Calculated properties

| Crystal | Space group | System | Method | Remark | Initial-state N 1s binding-energy shift from the perfect crystal (one atom 2.0 Å from the defect's centre) [eV] | Initial-state N 1s binding-energy shift from the perfect crystal (one atom 2.3 Å from the defect's centre) [eV] | Initial-state N 1s binding-energy shift from the perfect crystal (one atom 2.6 Å from the defect's centre) [eV] | Initial-state N 1s binding-energy shift from the perfect crystal (one atom 3.1 Å from the defect's centre) [eV] |
|---|---|---|---|---|---|---|---|---|
| wurtzite aluminum nitride | P63mc | Ge_Al–V_N center, charge -2 | r2SCAN meta-GGA | such values missed their lab check | -0.94 | -1.94 | -2.08 | -1.21 |